Task: estimate the r2SCAN result for MoNb6Ru (space group Pm-3).
Answer: unit-cell edge length a 5.175 Å

Q: What does r2SCAN give for O-site N (N_O) (site 1 of 3) in GaO3Y (space group C2/c) (1 in 24)?
A: The cell spin magnetic moment is 1 μ_B and the highest spin moment of any atom is 0.654 μ_B.

Task: estimate the PET-OMAD-S (machine-learned potential) result for Pd3Sc2Zr (space group P4/mmm).
Answer: G_Hill 28.41 GPa, Hill-averaged Young's modulus 78.91 GPa, elastic stiffness c11 130.5 GPa, elastic stiffness c12 105.5 GPa, elastic stiffness c13 112.3 GPa and elastic stiffness c33 153.3 GPa

Task: estimate the r2SCAN result for Sb-site Ga (Ga_Sb) in Ge2SbSc4 (space group I-42d) (1 in 4).
Answer: N(E) within ~0.4 eV of E_F 0.655 states/eV per atom